Crystal & Case & Method & Bader charge of the reacting Zr atom at the transition state [e] & Bader charge of the reacting H atom at the transition state [e] \\
\hline
β-Si3N4(0001) with 6.0 NH2 and 6.0 NH per nm² & reaction N-Zr(NEtMe)3* + NH3 → N-Zr(NH2)(NEtMe)2* + HNEtMe (co-reactant's ligand exchange; following N-H* + Zr(NEtMe)4 → N-Zr(NEtMe)3* + HNEtMe; the grafted Zr is bonded to one NH and one NH2 of the surface), 1.50 nm² cell & r2SCAN+rVV10 & 2.44 & 0.49 \\